| Compound | Case | Method | Remark | Result |
|---|---|---|---|---|
| 93SiO2-7Al2O3 glass (mol%) | - | r2SCAN+rVV10 | a learned potential made the glass; the cells have voids | κ_min (Cahill-Pohl, 300 K) 1.1 W m-1 K-1; Cahill-Pohl minimum thermal conductivity at high temperature 1.2 W m-1 K-1; longitudinal sound velocity 6.00 km/s; transverse sound velocity 3.65 km/s |
| As17Se83 glass | - | r2SCAN+rVV10 | a learned potential made the glass; its conductivities tend to be high | κ_min (Cahill-Pohl, 300 K) 0.23 W m-1 K-1; Cahill-Pohl minimum thermal conductivity at high temperature 0.24 W m-1 K-1; longitudinal sound velocity 2.02 km/s; transverse sound velocity 1.06 km/s |
| Si0.56Al0.44O0.764N0.677 glass | - | DFT-r2SCAN | a learned potential made the glass | ε(0) 7.742 |
| amorphous Si87K13 oxide | - | r2SCAN+rVV10 | a learned potential made the glass | density 2.202 g/cm3; Young's modulus E 52.845 GPa; average coordination number of the cations 4.379; mean nearest-neighbour bond distance 1.902 Å; formation energy -2.933 eV atom⁻¹ |
| Sb26Ge12Te62 glass | - | r2SCAN with HSE06's shift | a learned potential made the glass; this method failed a lab check: Tauc gap, between like materials | computed Tauc gap 0.599 eV |
| amorphous Si72Ca17Al11 oxynitride with 59% N | - | r2SCAN+rVV10 | a learned potential made the glass | density 2.94 g/cm3 |
| Ge37As30S33 glass | - | DFT-r2SCAN | a learned potential made the glass | ε(0) 16.359 |
| 72.3GeO2-20.5Bi2O3-7.2SiO2 glass (mol%) | - | r2SCAN+rVV10 | a learned potential made the glass | clamped-ion relative permittivity 3.62; static permittivity εs 13.2 |
| amorphous Si69Al20Zr11 oxide | - | r2SCAN+rVV10 | a learned potential made the glass; this method failed its lab check; its conductivities tend to be low | Allen–Feldman (AF) thermal conductivity at room temperature 0.855 W m-1 K-1; Dth at room temperature 0.473 mm²/s |
| 81SiO2-10.1B2O3-8.9La2O3 glass (mol%) | - | r2SCAN+rVV10 | a learned potential made the glass | average Born effective charge of B 2.24 e; average Born effective charge of La 3.78 e; average Born effective charge of O -1.72 e; average Born effective charge of Si 3.26 e |
| 27.2Al2O3-52.9SiO2-19.9B2O3 glass (mol%) | - | r2SCAN with HSE06's shift | a learned potential made the glass | computed Tauc gap 6.842 eV; refractive index at a wavelength of 633 nm 1.506 |
| Al50N50 glass | Ni at the Al position | DFT-HSE06 | this method missed its lab check in oxides; a learned potential made the glass; only 3 of 6 sites gave a value | 1σ site-to-site variation in the vertical trap level above EV, charge state change -1 to 0 0.24 eV |